Simulation summary

| formula | case | functional | remark | result |
|---|---|---|---|---|
| ZrO₂, tetragonal, S.G. P42/nmc, 18.8% of cation sites occupied by Ge | zero stress, one Zr₂₆Ge₆O₆₄ special quasirandom structure (SQS) | r²SCAN | the same calculation in r2SCAN+rVV10 missed its lab check; the tetragonal cell is distorted, and is tetragonal only on average; the atoms moved further after the cell was relaxed, which leaves some stress | mean static permittivity (at fixed strain) 31.6; lowest principal static permittivity (at fixed strain) 18.4; middle principal static permittivity (at fixed strain) 34.4; highest principal static permittivity (at fixed strain) 42.0 |
| gaseous As(SH)3 | - | PBE0-D3(BJ) | - | dipole moment 2.21 D; HOMO energy -6.99 eV; computed HOMO-LUMO gap 5.80 eV; zero-point energy 75.1 kJ/mol; standard entropy at 298 K 367 J/(mol K); harmonic wavenumber of the strongest infrared band 378 cm-1 |